Computed values

With r²SCAN, we obtain for Mg substituting for In in HfPd2In (P4/mmm) (under +1.6% of biaxial strain in the (001) plane (on the ordered crystal's own axes), 1 in 8) a density of states within about 0.4 eV of the Fermi energy of 0.491 states/eV per atom.

Calculations on VPt2Pd6(100) surface (Fmmm, No. 69) (5.8 Å film) with GGA-PBEsol yield a work function φ of 5.0 eV.

With GGA-PBEsol, we obtain for WAu9Sn2 (P1, No. 1) (middle pair) a density of states within about 0.4 eV of the Fermi energy of 0.487 states/eV per atom.

Calculations on the neutral selenium vacancy in Sc2GeSe (R-3m, No. 166) (28-atom cell) with DFT-LDA yield a density of states within about 0.4 eV of the Fermi energy of 0.386 states/eV per atom.

Calculations on silver-site silicon in L1₂-ordered Pt3Ag (1 in 8) with GGA-PBEsol yield a density of states within about 0.4 eV of the Fermi energy of 0.843 states/eV per atom.

With rev-vdW-DF2, we obtain for a 2D sheet of Hg4TeSO8 (P2, No. 3) (1 layer) an electron affinity (EA) of 5.1 eV.

With GGA-PBEsol, we obtain for Bi2SO6(001) surface (C2/c, No. 15) (7.8 Å film) a surface energy of 0.4 J m⁻².

With PET-OMat-S (machine-learned potential), we obtain for ordered Na0.25Li0.75AuBr2 (R-3m, No. 166) a polycrystalline shear modulus in the Voigt-Reuss-Hill approximation of 4.88 GPa, an E_Hill of 13.24 GPa, a single-crystal elastic constant C11 of 15.60 GPa, a single-crystal elastic constant C12 of 6.67 GPa, a single-crystal elastic constant C13 of 13.62 GPa and a single-crystal elastic constant C33 of 77.33 GPa.

With BEEF-vdW, we obtain for a neutral Ge-on-Si antisite (next to 4 Ge) in SnSiGe2 (Pm) (32-atom cell, from the pure elements) (remark: doubtful: it includes the strain energy of another functional's geometry) a formation enthalpy of -0.1 eV.

With HSE, we obtain for copper-site zinc in Ag2CuTaTe4 (P-42m, No. 111) (1 in 4) (remark: doubtful: it includes the strain energy of another functional's geometry) a substitutional energy of 0.8 eV.

Calculations on the (100) surface of Ta3NbV (C2/m) (6.6 Å film) with DFT-LDA (remark: doubtful: it includes the strain energy of another functional's geometry) yield a surface energy of 3.1 J m⁻².

With HISS, we obtain for NaLi2CrO4(100) surface (I-42m, No. 121) (5.0 Å film) a highest spin moment of any atom of 0.866 μ_B.

With HISS, we obtain for the (100) surface of Sc2CoAl4Ge2 (I4/mmm) (6.0 Å film) (remark: doubtful: it includes the strain energy of another functional's geometry) a surface energy of 1.6 J m⁻².

With r²SCAN, we obtain for Ti2ZnAl(110) surface (P4/mmm, No. 123) (7.9 Å film) an avg. NN distance r_NN of 2.735 angstrom, a film thickness measured between the outermost atomic centers of 6.005 angstrom and a shortest nearest-neighbor distance of 2.714 angstrom.

Calculations on a neutral N interstitial in Ru5Rh (P-6m2) (54-atom cell, Rh-rich) with N12 (remark: doubtful: it includes the strain energy of another functional's geometry) yield a formation enthalpy of 2.0 eV.

Calculations on tungsten-site vanadium (15-fold site) in W3FeB3 (Cmcm, No. 63) (1 in 18) with vdW-DF2 yield a density of states within about 0.4 eV of the Fermi energy of 0.529 states/eV per atom.

With r²SCAN+rVV10, we obtain for MoSnS4 (Pmmn, No. 59) a V/N of 21 Å³ per atom.

Calculations on La2ZrScBiSb (Imm2, No. 44) with SG4 yield a V/N of 28 Å³ per atom.

With HSE, we obtain for oxygen-site chlorine (site 1 of 2) in Zr4O (R-3, No. 148) (1 in 6) a density of states within about 0.4 eV of the Fermi energy of 0.455 states/eV per atom.

With r²SCAN+SOC, we obtain for a neutral Sn interstitial in Sr2Pd3InSn4 (P-4m2) (30-atom cell, from the pure elements) (remark: doubtful: it includes the strain energy of another functional's geometry) a formation enthalpy of 1.1 eV.

With HSE, we obtain for Ba2OFAt (C2/m, No. 12) a calculated largest eigenvalue gap in the neighborhood of the Fermi level of 3.975 eV and a calculated electronic gap between occupied and empty levels of 3.975 eV.

With GAM, we obtain for the neutral magnesium vacancy in MgScAu2 (Fm-3m, No. 225) (64-atom cell) a density of states within about 0.4 eV of the Fermi energy of 0.610 states/eV per atom.

With r²SCAN, we obtain for the (11-20) surface of CaPuO4 (R-3m) (7.7 Å film) an IP of 4.9 eV.

Calculations on Sc2InN3(100) surface (P4/nmm, No. 129) (6.4 Å film) with HSE yield a calculated E_g (direct) of 0.819 eV.